Calculated properties

DFT-r2SCAN predicts that one additional C atom incorporated in an amorphous Ru72B28 matrix (mean over cells) (remark: not checked against measurements; a site's energy may be too low, if the glass itself settled; a most stable site has a host atom moved to another place, and a lower one may have been missed; a learned potential made the glass) has a ZPE contribution to the diffusion activation energy of -0.02 eV.
PBEsol on HSE06 geometries predicts that As on Ga's site next to Te on As's site in zinc-blende GaAs (F-43m) (charge 0, spin 1/2, about C3v symmetry, nucleus: As with 4 Ga at 2.44 to 2.45 Å, 5.53 Å from the atom with the most spin, mean of 3 alike) (remark: the isotropic part lacks core polarization; in a test radical the isotropic part was over 25% off the all-electron value) has a ⁷⁵As isotropic hfcc of 42.0 MHz and a ⁷⁵As dipolar hyperfine coupling A_dip (A∥ = A_iso + 2A_dip) of 3.46 MHz.
HSE06 ΔSCF on r²SCAN+rVV10 geometries predicts that an O atom (in C5H15N2O3Sn; bonded to O and Sn) of the adsorbed product of the step O-SnMe(NMe2)2* + O3 → O-Sn(NMe2)2(OOOMe)* (earlier: SnMe(NMe2)3 binds at O-H and loses NMe2 as HNMe2) on (101) face of alpha-cristobalite SiO2 carrying 4.9 hydroxyls per square nanometre as single silanols (coverage 0.61 per nm²) (remark: not checked against measurements; the product may have lower forms; less sure, as electrons probably drifted into a level that the hole pulls down) has a ΔBE(O 1s) vs. O bonded to O in O3(g) of -3.38 eV.
PBE0-D3(BJ)//ωB97X-D3(BJ) predicts that the reactant complex of the gas-phase ligand exchange Cu(P(CH3)3)Cp + Al(CH3)3 → Cu(P(CH3)3)(CH3) + Al(CH3)2Cp (singlet) (remark: not checked against measurements) has a H − H(separated reactants) at 298 K of -42.4 kJ mol⁻¹.
LAK on r²SCAN geometries predicts that an O atom (bonded to 2 Ga and 1 Zn; 3.51 Å from the defect) at interstitial H (charge +1; as a hydroxyl; nearest metals Zn at 2.4 Å, Ga at 2.5 Å, Ga at 2.8 Å, Ga at 2.8 Å and Ga at 2.9 Å) in amorphous Ga-Zn oxide (Ga:Zn = 2:1) (remark: such values missed their lab check; a learned potential made the glass; includes a lasting rearrangement of the glass) has a ¹⁷O C_Q of 2.03 MHz.
BEEF-vdW on rev-vdW-DF2 geometries gives an ordered monolayer of the carboxylic acid C8H8O2 (R-COOH → RCOO* + ½ H2, R = benzyl) on Ta(110) (clean surface) (5.21 molecules per nm², 2 per cell) (remark: this kind of calculation missed its lab check; such changes were mostly too negative; a carboxylate has bent over, and binds through its carbon too) a work function shift ΔΦ on coating of -1.02 eV.
LAK on r²SCAN geometries gives an O atom (bonded to 2 In and 1 Zn at 1.88 to 2.06 Å) in amorphous multicomponent oxide with In, Ga and Zn cations in a mole ratio of 3:2:1 (defect-free, quenched sample 7) (remark: such values missed their lab check; a learned potential made the glass) a ¹⁷O C_Q of 4.03 MHz.
PBEsol on HSE06 geometries predicts that a manganese-for-gallium substitution in GaN (charge +1, spin 3/2, about Cs symmetry, nucleus: Ga with 4 N at 1.93 to 2.00 Å, 3.2 Å from the atom with the most spin, mean of 2 alike) (remark: the isotropic part lacks core polarization) has an isotropic hyperfine parameter a(⁶⁹Ga) of 25.3 MHz and a dipolar hyperfine coupling T(⁶⁹Ga) (A∥ = A_iso + 2T) of 2.03 MHz.
DFT-PBEsol predicts that a Cr monomer at a close-packed step on Rh(100) (remark: functionals disagree on its spin) has a first-neighbour Rh distance at the step foot of 2.40 Å, an atoms-in-molecules (Bader) charge at the step foot of 0.78 e and a Hirshfeld local magnetic moment magnitude at the bottom of the step of 2.59 μB.
harmonic transition-state theory on optB88-vdW//rev-vdW-DF2 predicts that Ni(C2H5)Cl(ads) → NiCl(ads) + C2H5(ads) on Ni2Al3(10-11) with Al termination (remark: the same calculation in rev-vdW-DF2 missed its lab check on barriers) has a log10 of the forward rate constant in s⁻¹ at 200 °C of 6.9, a log10 of the forward rate constant in s⁻¹ at 300 °C of 7.8, a log10 of the forward rate constant in s⁻¹ at 400 °C of 8.5 and a log10 kb (s⁻¹ per site, unit coverages) at 300 °C of 4.3.
DFT-HSE06 gives a regular Al-O bond near the interface of Al2O3 on Ge(001) (0.9 Å into the amorphous Al2O3 from interface 1, the upper (001) face of Ge against Al2O3, total charge 0, reaction: Al-O + HF → Al-F + H-O) (remark: one path at one site in one model; not checked against measurements) an energy change from the isolated neutral site and gaseous HF to the initial state of -0.25 eV.
DFT-r2SCAN gives N trapped at a vacancy of Nb in NbC (Fm-3m) (N next to 5 Nb, host C displaced off the lattice sites) (remark: not checked against measurements) an Eb of interstitial N to the vacancy (no ZPE, Eb > 0 for attraction) of 3.62 eV and an Eb of interstitial N to the vacancy (with ZPE, Eb > 0 for attraction) of 3.68 eV.